Simulation summary

[DFT-r2SCAN] TaAu4 (I4/mmm): Im ε_inter at ħω = 3 eV = 13, Im ε_inter at ħω = 5 eV = 5.6
[DFT-r2SCAN] tetragonal Pd-Ag compound Pd8Ag (I4/mmm, tetragonal): Im ε_inter at ħω = 3 eV = 9.5, Im ε_inter at ħω = 5 eV = 5.1
[DFT-r2SCAN] orthorhombic Ca-Mg-Sn compound CaMg5Sn6 (Immm, orthorhombic): Im ε_inter at ħω = 3 eV = 14, Im ε_inter at ħω = 5 eV = 3.3
[DFT-r2SCAN] monoclinic Ca-Mg-Au compound Ca3Mg2Au4 (C2/m, monoclinic): Im ε_inter at ħω = 0.5 eV = 83, Im ε_inter at ħω = 0.75 eV = 47, Im ε_inter at ħω = 1 eV = 29, Im ε_inter at ħω = 1.25 eV = 22, Im ε_inter at ħω = 1.5 eV = 18, Im ε_inter at ħω = 2 eV = 11
[DFT-r2SCAN] tetragonal La-Pd-Ga-Bi compound La2Pd4Ga3Bi (P-4m2, tetragonal): Im ε_inter at ħω = 3 eV = 8.2, Im ε_inter at ħω = 5 eV = 7.7
[DFT-r2SCAN] tetragonal La2Cu2AsO2Te (P4mm, tetragonal): Im ε_inter at ħω = 0.5 eV = 19, Im ε_inter at ħω = 0.75 eV = 10, Im ε_inter at ħω = 1 eV = 3.9, Im ε_inter at ħω = 1.25 eV = 1.2, Im ε_inter at ħω = 1.5 eV = 0.83, Im ε_inter at ħω = 2 eV = 0.77
[r²SCAN+rVV10] monoclinic ordered La3IrSe1.5S0.5 (C2/m, monoclinic): Im ε_inter at ħω = 3 eV = 11, Im ε_inter at ħω = 5 eV = 8.5
[DFT-r2SCAN] tetragonal platinum zinc arsenide Pt5ZnAs (P4/mmm, tetragonal): Im ε_inter at ħω = 0.5 eV = 29, Im ε_inter at ħω = 0.75 eV = 22, Im ε_inter at ħω = 1 eV = 35, Im ε_inter at ħω = 1.25 eV = 48, Im ε_inter at ħω = 1.5 eV = 51, Im ε_inter at ħω = 2 eV = 37
[DFT-r2SCAN] Ag6GaAl (P4/mmm): Im ε_inter at ħω = 0.5 eV = 40, Im ε_inter at ħω = 0.75 eV = 34, Im ε_inter at ħω = 1 eV = 21, Im ε_inter at ħω = 1.25 eV = 16, Im ε_inter at ħω = 1.5 eV = 16, Im ε_inter at ħω = 2 eV = 6.9
[DFT-r2SCAN] AgInGa2 (P21/m): Im ε_inter at ħω = 3 eV = 10, Im ε_inter at ħω = 5 eV = 2.3
[DFT-r2SCAN] orthorhombic scandium osmium boride ScOs3B4 (Cmcm, orthorhombic): Im ε_inter at ħω = 3 eV = 17, Im ε_inter at ħω = 5 eV = 15
[DFT-r2SCAN] MgCoRhGa (F-43m): Im ε_inter at ħω = 0.5 eV = 26, Im ε_inter at ħω = 0.75 eV = 34, Im ε_inter at ħω = 1 eV = 29, Im ε_inter at ħω = 1.25 eV = 34, Im ε_inter at ħω = 1.5 eV = 31, Im ε_inter at ħω = 2 eV = 20
[r²SCAN+rVV10] Sr6IrPt (Amm2): Im ε_inter at ħω = 3 eV = 5.7, Im ε_inter at ħω = 5 eV = 3.2
[DFT-r2SCAN] monoclinic Ag-Au-Zn compound Ag2Au2Zn5 (C2/m, monoclinic): Im ε_inter at ħω = 3 eV = 9.2, Im ε_inter at ħω = 5 eV = 3.6
[DFT-r2SCAN] rhombohedral Ca-Rh-Ga compound Ca3Rh7Ga2 (R-3m, rhombohedral): Im ε_inter at ħω = 0.5 eV = 85, Im ε_inter at ħω = 0.75 eV = 66, Im ε_inter at ħω = 1 eV = 63, Im ε_inter at ħω = 1.25 eV = 53, Im ε_inter at ħω = 1.5 eV = 42, Im ε_inter at ħω = 2 eV = 21
[DFT-r2SCAN] Mg3Ag2Al4 (C2/m): Im ε_inter at ħω = 3 eV = 11, Im ε_inter at ħω = 5 eV = 2.0